Calculated properties

[ωB97M-V//r2SCAN+rVV10] hydroxylated m-HfO₂(-111) (2.3 terminal OH/nm², 2.3 bridging OH/nm²), reaction Ru(tmm)(CO)3 → RuC7H6O3* (in which the surface's O-H bond parts; Ru(tmm)(CO)3 = tricarbonyl(trimethylenemethane)ruthenium), 1.31 nm² supercell (remark: not checked against measurements): E(adsorbed products) − E(separated reactants) = -0.88 eV
[transition-state theory on optB88-vdW//r2SCAN+rVV10] bare (100) face of TiN, reaction Mo(CO)6 → Mo(CO)5* + CO* at a full inhibitor layer of ethanol (bound by EtOH → C2H5O* + ½ H2; 6.7 per nm²), less one molecule per cell,, 1.78 nm² slab cell, gas phase at 10 Pa (remark: not checked against measurements; a product has no bond to the surface, and might desorb; with estimated vibrations): decadic logarithm of the reverse reaction rate constant, k in s⁻¹, at 250 °C = 9.3
[ωB97M-V//r2SCAN+rVV10] methylated amorphous SiO2 (a model of SiOCH), with 2.8 Si-CH3 and 1.4 OH per nm², carrying the product of O-H* + Ru(dmpd)2 → O-Ru(dmpd)* + Hdmpd, reaction Ru(dmpd)* + H2 → RuH* + Hdmpd, 1.45 nm² supercell (remark: not checked against measurements; a spin crossing wasn't calculated; one patch of a glass that a learned potential made; the precursor's own reaction is doubtful; the slab may have a lower form): Ea from the adsorbed state = 0.43 eV, ΔETS (vs. separated reactants) = -0.16 eV
[r2SCAN+rVV10] (0001)-oriented Ru with a (2×2) superstructure of hcp-bound O (one O per four surface Ru atoms), reaction Ru(EtCp)2 → C14H17Ru* + H* (by C-H scission, on the surface's metal atoms; Ru(EtCp)2 = bis(ethylcyclopentadienyl)ruthenium) at a full inhibitor layer of aniline (bound by aniline → C6H6N* + ½ H2; 4.0 per nm²), 1.76 nm² supercell: reacting C-H distance at the transition state = 1.50 Å, reacting H-Ru distance at the transition state = 2.11 Å, reacting C-Ru distance at the transition state = 2.44 Å
[transition-state theory on optB88-vdW//r2SCAN+rVV10] clean Cu(111), reaction Ru(EtCp)(dmpd) → C14H19Ru* + H* (by C-H scission; Ru(EtCp)(dmpd) = (2,4-dimethylpentadienyl)(ethylcyclopentadienyl)ruthenium) at a full inhibitor layer of butanethiol (bound by BuSH → C4H9S* + ½ H2; 6.1 per nm²), 1.48 nm² slab cell, gas phase at 10 Pa (remark: not checked against measurements; a surface atom is drawn up, over an unknown barrier; from a constrained structure, not a true saddle; includes a rearrangement of the surface; the inhibitors move aside, over an unknown barrier; with estimated vibrations): Arrhenius activation energy at 250 °C, relative to the adsorbed state = 3.65 eV, log10(k/s⁻¹) from the adsorbed state at 250 °C = -21.1, log10 of the reaction probability per impingement at T = 250 °C = -35.3
[transition-state theory on r2SCAN+rVV10] OH-terminated disordered RuO₂ layer on Ru(0001) at 3.8 OH/nm², modelling native ruthenium oxide, reaction hexyne → C6H10* (in which the surface's O-H bond parts; hexyne = 3-hexyne), 1.57 nm² slab cell, gas phase at 10 Pa (remark: this method missed its lab check on sticking probabilities; one patch of a glass that a learned potential made; the saddle covers only part of the step): common logarithm of the net per-site reaction rate in s⁻¹ at 150 °C, competition from other reactions ignored = -0.1, common logarithm of the net per-site reaction rate in s⁻¹ at 250 °C, competition from other reactions ignored = 0.6, common logarithm of the net per-site reaction rate in s⁻¹ at 350 °C, competition from other reactions ignored = 0.4, common logarithm of the net per-site reaction rate in s⁻¹ at 450 °C, competition from other reactions ignored = 0.2
[optB88-vdW//r2SCAN+rVV10] (2×1) oxygen-covered W(110) surface (½ ML in threefold sites), reaction MoCl5 → MoCl4* + Cl* at a full inhibitor layer of (dimethylamino)trimethylsilane (bound by SiMe3(NMe2) → SiC3H9* + C2H6N*; 1.2 per nm²), less one molecule per cell,, 1.70 nm² supercell (remark: not checked against measurements; other bonds change too): E(adsorbed products) − E(separated reactants) = -3.56 eV